First-principles data

r²SCAN+rVV10 gives the band of the skeletal bend at N bonded to two C and Hf (mixed with the skeletal bend at Hf bonded to N and three O; one mode per cell) at the reacting site after the step (O)2Hf(NEtMe)2* + H2O → (O)2Hf(NEtMe)(OH)* + HNEtMe (earlier: Hf(NEtMe)4 binds at O-H and loses NEtMe as HNEtMe, then the grafted group loses NEtMe as HNEtMe to another O-H) on amorphous SiO2 with 4.1 OH per nm² (1.5 nm² cell) (remark: such values missed their lab check in r2SCAN+rVV10; one small patch, and a learned potential made the glass; the product may have lower forms) a harmonic vibrational wavenumber ν̃ of 445 cm^-1 and a harmonic frequency of the deuterated isotopologue (D replacing H) of 398 cm^-1.
RPBE//rev-vdW-DF2 gives the reaction Hf(cyclo[CCHCHCHCH])Cp(NH)* → Hf(cyclo[CCHCHCHCH])(Cp)* + NH* on Hf/N-terminated HfN(100) an activation energy from the adsorbed reactant of 2.19 eV.
HSE06 ΔSCF on r²SCAN+rVV10 geometries predicts that an N atom (in C16H41HfN4; bonded to 2 C and Hf; N-C 1.46 to 1.47 Å, N-Hf 2.03 Å) of reacted Hf(NEt2)4 (turned into C16H41HfN4 (with H from the slab, on O)) on hydroxylated monoclinic ZrO2(-111) surface (4.5 bridging OH/nm²) (adsorbate coverage of 0.56 per nm²) (remark: not checked against measurements; other products may be lower) has a N 1s core-level shift (CLS) vs. N bonded to 2 C and Hf in gas-phase TDEAH of -0.31 eV.
ωB97M-V/SMD//B3LYP-D4 gives the SiON wet-etch step in which H2PO4⁻ cleaves the Si-N bond of the model cluster Si(OSiH3)2(NH2)-NHSiH3 in water (microsolvated by 3 extra waters, 1 mol/L etchant, associative route) (remark: this method missed its lab check; probably overstates the barrier, as another protonated group would leave first; ωB97M-V's Si-N barriers are far below those from measured etch rates) a gas-phase electronic energy term in the Gibbs free energy barrier ΔG‡ at 25 °C of 113.5 kJ/mol, a continuum solvation contribution to the Gibbs energy of activation at 25 °C of -61.8 kJ/mol, a vibrational zero-point term in the activation Gibbs energy at T = 25 °C of -6.0 kJ/mol, a thermal enthalpy correction to ΔG‡ (excluding ZPE) at 25 °C of 0.6 kJ/mol and an entropy term (-TΔS) of the free energy barrier at 25 °C of -2.2 kJ/mol.
r²SCAN+rVV10//rev-vdW-DF2 predicts that the reaction Rh(Cp)* + O* → Rh* + cyclo[CH(O)CHCHCHCH]* on Rh(100) (remark: this method puts whole depositions too far uphill) has a reaction energy relative to isolated adsorbed species, without coadsorbate interactions of 0.34 eV.
ωB97M-V/SMD//B3LYP-D4 predicts that the Ge–Ge bond-breaking reaction of NH4⁺/HF2⁻ with GeH(GeH3)2-GeH3, a cluster model for germanium, in water (3 additional explicit water molecules, 1 M preassociated etchant, direct pathway without adduct formation) (remark: this method missed its lab check; rough, as its top isn't a saddle; ωB97M-V's barriers for Ge and SiGe are far above those from measured etch rates) has a free energy of activation ΔG_act (25 °C, max. rise from reactants or any prior minimum) of 156.6 kJ/mol and a log₁₀(k_TST/s⁻¹) per bond (25 °C, [preassociated etchant] = 1 M) of -14.6.
dielectric-dependent range-separated hybrid r²SCAN gives WTe2 (2H, freestanding monolayer) with an in-plane pair of adjacent V_Te defects (remark: a charge is only barely stable; such values missed their lab check) a (+1/0) charge transition level above the VBM of 0.13 eV, a (+1/0) charge transition level below the CBM of 1.77 eV and a (+1/0) charge transition level relative to the vacuum level of -5.07 eV.
HISS predicts that an N vacancy near the interface of Si3N4 on GaN(1-100) (1.3 Å into the amorphous Si3N4 from interface 2, at a site bonded to 3 Si) (remark: one site in one model; the defect moves or rebonds away from this site; not converged with the cell's size; the same calculation in HSE06 missed its lab check) has an ε(+3/+1) − E_VBM, GaN of 2.24 eV.
ωB97M-V/C-PCM//B3LYP-D4 gives the reaction of Si(NHSiH3)(OH)2-NHSiH3 (cluster model of silicon nitride) with HO2⁻ in water that cleaves the Si-N bond of the cluster while leaving the O-O bond of HO2⁻ intact (microsolvated by 3 extra waters, 1 mol/L etchant, associative route) (remark: this method missed its lab check) a G(reactant complex) − G(separated reactants) at 25 °C of -12.1 kJ/mol, a G(TS1) − G(separated reactants) for Si–O formation at 25 °C of 26.7 kJ/mol, a ΔG of the first intermediate (adduct) vs. separated reactants at 25 °C of 5.2 kJ/mol, a Gibbs free energy of the second transition state (H transfer) relative to the separated reactants at 25 °C of 48.1 kJ/mol, a ΔG(IM2) relative to isolated reactants (adduct, T = 25 °C) of 21.9 kJ/mol and a TS3 free energy vs. free reactants (Si-N bond rupture, 25 °C) of 21.7 kJ/mol.
HSE06 on r²SCAN geometries gives an O atom (bonded to 3 In; 2.98 Å from the defect) at an O vacancy with one H 3.7 Å away (charge -1; as H on metal; the missing O was bonded to 3 In; the metals nearest to the vacant site are In at 1.9 Å, In at 2.0 Å, In at 2.4 Å, In at 2.7 Å and Zn at 4.0 Å) in amorphous In-Zn oxide (In:Zn = 5:1) (remark: such values missed their lab check; a learned potential made the glass; the structure isn't a minimum in HSE06; it may ionize in a larger cell; metals trap two of the electrons, and in HSE06 such forms are almost never as stable as charge +1; the sign means little, as η is near 1) a NQCC C_Q for ¹⁷O of 4.52 MHz.
r²SCAN+rVV10 gives a surface W atom (bonded to 10 W, and to Si and Cl of the adsorbate; 0.1 Å above the adsorbate-free surface's top heavy atom) beside reacted SiH3Cl (split into SiH3 (on W) and Cl (on W)) on bare W(110) (coverage 0.88 per nm²) (remark: other products may be lower) a shortest W–W bond of 2.72 Å, a longest W–W bond length of 3.24 Å, a surface–adsorbate W–Si bond length of 2.51 Å and a surface–adsorbate W–Cl bond length of 2.60 Å.
RPBE at r²SCAN's lattice predicts that the S–Ag complex (S_O–Ag_Zn) in wurtzite ZnO (space group P6_3mc) (charge 0, nearly C3v symmetry, local vibrational mode: the 2nd highest of 3, in a phonon gap) (remark: its lab check passed, but had no case like this) has an ω_harm of 356 cm^-1.